Simulation summary

Task: estimate the optB88-vdW//rev-vdW-DF2 result for atomic O adsorbed on Ru(0001) precovered with 3.1 Me-amd per nm² (1.59 nm² cell, Me-amd: N,N'-dimethylacetamidinate) (remark: the same calculation in rev-vdW-DF2 missed its lab check on clean surfaces; the clean surface's cell may differ in width).
Answer: ΔE$_{ads}$ relative to the clean surface (positive = weaker adsorption) 0.02 eV

Task: estimate the r2SCAN+rVV10//rev-vdW-DF2 result for N2H4 adsorbed on Mo(110) precovered with 1.1 PhMe per nm² (1.75 nm² cell) (remark: the same calculation in rev-vdW-DF2 missed its lab check on clean surfaces; the clean surface's cell may differ in width).
Answer: ΔE$_{ads}$ relative to the clean surface (positive = weaker adsorption) 0.24 eV

Task: estimate the r2SCAN+rVV10//rev-vdW-DF2 result for IrF$_{6}$ on Ir(211) with 7.3 preadsorbed O atoms per nm² (surface cell area 1.09 nm²) (remark: the same calculation in rev-vdW-DF2 missed its lab check on clean surfaces; the layer rearranges into a higher form than its reference, and a lower one may exist; an adsorbed state may be short-lived; it binds differently on the clean surface).
Answer: ΔE$_{ads}$ relative to the clean surface (positive = weaker adsorption) 1.14 eV